## free pair of neutral beryllium and neon atoms, ΔE = E_pair − ΣE_atom, lowest electronic state identified
scalar-relativistic PBE0 results
remark: not checked against measurements
interaction energy (0.05 Å apart): 8352.3 eV
interaction energy (0.07 Å apart): 5365.5 eV
interaction energy (0.1 Å apart): 3235.2 eV
interaction energy (0.125 Å apart): 2289.4 eV
interaction energy (0.15 Å apart): 1687.2 eV
interaction energy (0.2 Å apart): 995.2 eV

## Ga dangling bond (backed by three N) with Si in place of the Ga near the interface of Si3N4 on the polar faces of GaN, Ga-face GaN(0001)/Si3N4, interface no. 1, 0.6 Å on the GaN side
HSE06 results
remark: one site in one model; shallow levels aren't counted; the defect moves or rebonds away from this site; a nearby site is lower; its depth differs with its charge
stable charge with the Fermi level at the VBM of GaN: 2 e
stable charge with the Fermi level at the CBM of GaN: 0.00 e